monoclinic B4Cr3Ta2 [P21/c, #14] / DFT (r2SCAN) / mean Bader basin volume (Ta) 11.9 Å³ / mean Bader basin volume (Cr) 9.0 Å³ / mean Bader basin volume (B) 9.5 Å³